Task: estimate the r2SCAN meta-GGA result for CaZnOSe in Pca2$_1$.
Answer: electron mass (along c) 0.25 m_e, electron mass (along b) 0.25 m_e and electron mass (along a) 0.27 m_e

Q: What does r²SCAN+U+rVV10 give for RbInVCl$_6$ in P-31c?
A: The electron mass (in the ab plane) is 1.1 m_e and the electron mass (along c) is 1.6 m_e.

Q: What does r2SCAN meta-GGA give for Sr$_{10}$Mg$_5$WMo$_4$O$_{30}$ in P-1?
A: The electron mass (at 3° from the normal to the ac plane) is 1.2 m_e, the electron mass (at 2° from a) is 2.2 m_e and the electron mass (at 2° from the normal to the ab plane) is 14 m_e.

Task: estimate the r²SCAN+U result for RbMgUBr6 in P-31c.
Answer: electron mass (in the ab plane) 4.2 m_e

Q: What does r²SCAN+rVV10 give for C15H10N4O2 in P-1?
A: The electron mass (at 5° from [1−10]) is 3.4 m_e and the electron mass (at 15° from [110]) is 38 m_e.

Q: What does r2SCAN meta-GGA give for Bi$_2$TeO$_6$ in P2$_1$/c?
A: The electron mass (at 2° from the normal to the ab plane) is 0.87 m_e, the electron mass (along b) is 1.2 m_e and the electron mass (at 2° from a) is 3.5 m_e.

Task: estimate the r2SCAN meta-GGA result for calcium magnesium nitride in P-3m1.
Answer: electron mass (in the ab plane) 0.29 m_e and electron mass (along c) 0.22 m_e

Q: What does r²SCAN+rVV10 give for C$_{11}$H$_{18}$BNO$_5$ in P2$_1$?
A: The electron mass (along a) is 1.6 m_e and the electron mass (along b) is 2.3 m_e.

Q: What does r²SCAN+U give for Ca$_3$Fe$_2$TiO$_8$ in P2$_1$?
A: The electron mass (along b) is 2.3 m_e.

Q: What does r2SCAN meta-GGA give for Tl$_3$Tm$_2$ScS$_6$ in C2/m?
A: The electron mass (at 9° from the normal to the ab plane) is 0.77 m_e, the electron mass (at 9° from a) is 0.91 m_e and the electron mass (along b) is 0.98 m_e.

Task: estimate the r2SCAN meta-GGA result for CsKRe$_2$O$_8$ in R-3m.
Answer: electron mass (in the ab plane) 6.6 m_e and electron mass (along c) 4.0 m_e

Task: estimate the r²SCAN+U result for NaTl2UCl6 in C2/m.
Answer: electron mass (at 8° from the normal to the bc plane) 0.45 m_e, electron mass (along b) 0.65 m_e and electron mass (at 8° from c) 0.96 m_e

Q: What does r2SCAN meta-GGA give for Ba$_2$(HF$_2$)(PF$_6$)F$_2$ in P-1?
A: The electron mass (at 26° from [1−10]) is 0.61 m_e, the electron mass (at 19° from c) is 0.67 m_e and the electron mass (at 12° from [110]) is 0.70 m_e.

Q: What does r2SCAN meta-GGA give for alumina in C2/m?
A: The electron mass (at 16° from the normal to the bc plane) is 0.40 m_e and the electron mass (across that direction) is 0.41 m_e.

Q: What does r²SCAN+U give for Mn$_6$(PO$_4$)$_4$·H$_2$O in Cc?
A: The electron mass (at 10° from [101]) is 0.49 m_e, the electron mass (along b) is 0.50 m_e and the electron mass (at 17° from [10−1]) is 0.51 m_e.

Task: estimate the r²SCAN+rVV10 result for KCaSmBr$_6$ in P-31c.
Answer: electron mass (in the ab plane) 3.5 m_e and electron mass (along c) 11 m_e

Task: estimate the r²SCAN+U result for nickel diselenite in C2/c.
Answer: electron mass (at 6° from [10−1]) 4.1 m_e, electron mass (along b) 7.1 m_e and electron mass (at 14° from [101]) 9.1 m_e

Q: What does r²SCAN+rVV10 give for AlTeBr in C2/m?
A: The electron mass (along b) is 0.14 m_e, the electron mass (at 20° from c) is 0.93 m_e and the electron mass (at 20° from the normal to the bc plane) is 5.2 m_e.

Q: What does r2SCAN meta-GGA give for SrPbCr$_2$O$_8$ in P-3m1?
A: The electron mass (in the ab plane) is 2.5 m_e and the electron mass (along c) is 2.2 m_e.

Q: What does r2SCAN meta-GGA give for Cs$_4$CdZnSn$_2$ in C2/m?
A: The electron mass (along b) is 0.49 m_e, the electron mass (at 17° from the normal to the bc plane) is 0.64 m_e and the electron mass (at 17° from c) is 0.96 m_e.

Q: What does r²SCAN+rVV10 give for CsAgHfCl$_6$ in P-31c?
A: The electron mass (in the ab plane) is 3.6 m_e and the electron mass (along c) is 38 m_e.

Task: estimate the r²SCAN+rVV10 result for C7H4IN in P21/c.
Answer: electron mass (along b) 2.4 m_e and electron mass (at 8° from a) 16 m_e

Q: What does r²SCAN+rVV10 give for CH4N8O4 in Pc?
A: The electron mass (at 9° from the normal to the bc plane) is 2.3 m_e and the electron mass (at 9° from c) is 16 m_e.

Q: What does r²SCAN+U give for Y$_4$MgV$_3$O$_{12}$ in P-1?
A: The electron mass (along c) is 6.3 m_e and the electron mass (along [110]) is 28 m_e.